Simulation summary

tetragonal La₄Sn₂O (space group I4/mmm, No. 139) | r²SCAN+D3(BJ)-ATM | heat of formation -1.5 eV/atom
La2YRhPd2Sn3 (space group Amm2) | HSE06 (remark: doubtful: it includes the strain energy of another functional's geometry) | heat of formation -1.1 eV/atom
orthorhombic TiNbO₄ (space group Pmma, No. 51) | N12 (remark: doubtful: it includes the strain energy of another functional's geometry) | heat of formation -2.7 eV/atom
orthorhombic Au₈Ag₃Al₂ (space group Cmmm, No. 65) | MACE-MPA-0 (machine-learned potential) | heat of formation -0.1 eV/atom
InPbClI2 (space group Cmcm) | SOGGA (remark: doubtful: it includes the strain energy of another functional's geometry) | heat of formation -0.8 eV/atom
monoclinic AuAsTe (space group C2/m, No. 12) | r2SCAN | heat of formation 0.0 eV/atom
pyrite-type lead(IV) oxide | OFR2 (remark: doubtful: it includes the strain energy of another functional's geometry) | heat of formation -0.9 eV/atom [experiment: PbO2 (plattnerite, P42/mnm): formation enthalpy = -277.4 kJ/mol, or -0.9584 eV/atom (298.15 K)]
tetragonal IrIn₂O₆ (space group P4₂/mnm, No. 136) | HSE06 (remark: doubtful: it includes the strain energy of another functional's geometry) | heat of formation -1.0 eV/atom